First-principles data

| Compound | Symmetry | Case | Theory | Remark | Result |
|---|---|---|---|---|---|
| tetragonal TiNbMoAl5 | P4/mmm | neutral V_Al defect (next to 6 Al, 2 Mo, 2 Nb and 2 Ti), relative to the pure elements, supercell of 32 atoms | GGA-PBEsol | - | formation energy 2.01 eV |
| (110) cubic MnNi2Zn surface | Fm-3m | 6.0-Å-thick slab | HSE | - | net magnetic moment 1.36 μB per atom |
| orthorhombic Y4BSe2S | Cmmm | - | r²SCAN | - | density 5.137 g/cm³; mean distance to the nearest neighbour 2.728 Å; lattice constant a 8.045 Å; lattice constant b 11.30 Å; lattice constant c 3.956 Å; mean distance from Se to its 6 nearest neighbours 2.830 Å |
| Co3AgCu3 | R3m | (11-20) surface, 6.4 Å film | GGA-PBEsol | - | net magnetic moment 0.73 μB per atom |
| orthorhombic Sc3InZn2N2 | Amm2 | - | r²SCAN | - | density of states within about 0.4 eV of the Fermi level 0.452 states/eV per atom |
| CoPd | - | (10-10) film, approximately 9 Å thick, {211} in cubic notation | TM | - | work function 4.78 eV |
| monoclinic Cu2PbTe3 | Cm | - | AM05 | - | density of states within about 0.4 eV of the Fermi level 0.529 states/eV per atom |
| BaMnF4 | Cmc21 | (010) surface, 7.5 Å film | HSEsol | not the ground state; doubtful: it includes the strain energy of another functional's geometry | surface energy 0.31 J/m² |